DFT results

With r²SCAN+rVV10, we obtain for BaBi2Mg(105) surface in I4/mmm, No. 139 a surface energy σ of 0.58 J/m².
Calculations on BaTe6W6(21-30) surface in P-6, No. 174 with r²SCAN+rVV10 yield a surface energy σ of 0.39 J/m².
Calculations on the (210) surface of Al4SbAs3 in Pmn21 with r²SCAN+rVV10 yield a surface energy σ of 0.80 J/m².
Calculations on ordered PtSe0.25S0.75(102) surface in P-4m2, No. 115 with r²SCAN yield a surface energy σ of 0.88 J/m².
With r²SCAN, we obtain for O3ScTi(11-1) surface in Cc, No. 9 a surface energy σ of 1.26 J/m².
With r²SCAN+rVV10, we obtain for PoSe3(111) surface in P2_1/m, No. 11 (remark: perhaps lowered by a distortion) a surface energy σ of 0.26 J/m².
With r²SCAN+rVV10, we obtain for the (10-1) surface of LiMg2SbP in P21 (remark: may be polar) a surface energy σ of 0.72 J/m².
Calculations on AlOSc3(100) surface in Pm-3m, No. 221 with r²SCAN yield a surface energy σ of 1.31 J/m².